Calculated properties

Calculations on In3Ta (I4/mmm) with r2SCAN yield a magnetic moment of 0.00 μB per atom.
Calculations on Cd2LiPt3 (P4/mmm) with PBEsol yield a theoretical density of 14.82 g/cc and a density of states at the Fermi level of 0.296 per eV per atom.
Calculations on CuAu2Sn3Sb3 (R3m) with r2SCAN yield an α_sol (flat surface) of 21 %, a Q_LSP (−ε′/ε″) at 633 nm of 0.99, an optical reflectivity at a wavelength of 633 nm of 80 %, a daylight transmittance at a film thickness of 10 nm of 14 %, a polarization-dependent reflectance difference (633 nm) of 3 points and an avg. imaginary dielectric constant from band-to-band transitions (800–2500 nm) of 73.6.
Calculations on GeNiZr (Pnma) with HSE06 yield a computed Eg of 0.00 eV.
Calculations on GeNiSe (P21/c) with r2SCAN yield a cell volume per atom of 16.7 Å^3/atom.
With time-dependent LDA, we obtain for AlOs2Si (Fm-3m) an energy loss at the strongest EEL peak by time-dependent density functional theory of 24.5 eV.
With r2SCAN, we obtain for sapphire (Al2O3) a formation energy per atom of -3.31 eV/atom. When it is measured, the formation enthalpy is -399.09 kcal/mol, or -3.4612 eV/atom (corundum (α), 298 K).
With r2SCAN, we obtain for CCr3Ge (Cmcm) (nonmagnetic calculation) an elastic shear modulus of 98.9 GPa and a tensile modulus of 259 GPa.
Calculations on Ra2Se4Zr (Pnma) with r2SCAN+rVV10 yield a magnetic moment of 0.00 μB per atom.
With HSE06+D3, we obtain for PS3Si2 (P2/m) a magnetic moment of 0.00 μB per atom.
With r2SCAN+rVV10, we obtain for F7K2V (Imm2) a formation energy per atom of -3.02 eV/atom.
Calculations on YAl2C2 (P63/mmc) with r2SCAN yield a theoretical density of 4.30 g/cc and an atomisation energy per atom of 5.74 eV/atom.
Calculations on Ni3CdN (Pm-3m) with r2SCAN yield a magnetic moment of 0.00 μB per atom.
Calculations on GaZr2 (P63/mmc) with r2SCAN yield a spin polarization of the current (negative for minority spin) of 0.0 %, a minimum plasma frequency over all directions of 3.25 eV, a maximum directional plasma frequency ωp,max of 5.40 eV, an electron mean free path–resistivity product λρ_0 of 11.8 10⁻¹⁶ Ω m², a minimum ρλ over the transport axes of 7.4 10⁻¹⁶ Ω m² and a ρλ along the worst axis of 16.9 10⁻¹⁶ Ω m².
With r2SCAN, we obtain for BiInPb2 (P4/mmm) a theoretical density of 10.03 g/cc, an energy relative to the most stable decomposition products of 78 meV per atom, an atomisation energy per atom of 2.54 eV/atom and a density of states at the Fermi level of 0.40 per eV per atom.
Calculations on AgBr3Ge (R3c) with r2SCAN+rVV10, for one domain at 0 K yield an absolute c-axis piezoelectric strain coefficient d33 of 31.9 pC/N.
With r2SCAN, we obtain for InNaPb6 (Fm-3m) a formation energy per atom of -0.07 eV/atom.
Calculations on K3GaO3 (C2/m) with r2SCAN yield an ε_inf of 2.76, a wavenumber of the softest optical phonon of 65 cm^-1, a highest Γ-point phonon frequency including LO–TO splitting of 671 cm^-1 and a ν(K) for oscillation in unison with its own images of 145 cm^-1.
Calculations on Cu2LiO4V (I-42m) (temperature: 900, carriers: electrons, doping: 19) with AMSET in r2SCAN with spin-orbit coupling yield a μe (AMSET, 900 K) of 2 cm² V⁻¹ s⁻¹ and a Seebeck coefficient calculated with AMSET at 900 K and an electron concentration of 10¹⁹ cm⁻³ of -543 uV/K.
With rev-vdW-DF2, we obtain for Br3I2Ta (Pmmn) a computed Eg of 1.77 eV.
With HSE06, we obtain for Cu2GeS3 (Cmc21) a cell volume per atom of 18.7 Å^3/atom.
Calculations on double perovskite O6Sr2WZn (P21/c) with r2SCAN yield a theoretical density of 6.92 g/cc, an energy relative to the most stable decomposition products of -12 meV per atom and an atomisation energy per atom of 5.72 eV/atom.
Calculations on rock-salt OSr with r2SCAN, quasi-harmonic to first order yield a direction-averaged linear expansion coefficient αL(300 K) computed with the r2SCAN functional of 12.4 ppm/K, a mean αL (r²SCAN, 300–1000 K) of 13.3 ppm/K, an average Grüneisen parameter at 300 K (r2SCAN) of 1.58 and a r2SCAN thermal pressure coefficient at 300 K of 3.40 MPa/K. Experiment gives it a linear thermal expansion coefficient of 13.95 10⁻⁶/K (cubic, 298 to 1473 K) and a Grüneisen parameter of 1.74.
With r2SCAN, we obtain for Li5Pb2 (R-3m) a formation energy per atom of -0.39 eV/atom.